Simulation summary

At the GGA-PBE level, an ultrathin sheet of Ga₆Te₂SeS₃ (remark: doubtful: the cell and its end members may not have kept one structure) shows a mixing enthalpy ΔH_mix with respect to Ga₂SeS and Ga₂TeS in the same 2D structure of -2.744 meV per atom.
At the DFT-LDA level, an ultrathin sheet of Ga₄TeSeS₂ (remark: doubtful: it includes the strain energy of another functional's geometry) shows a mixing enthalpy ΔH_mix with respect to Ga₂SeS and Ga₂TeS in the same 2D structure of 2.546 meV per atom.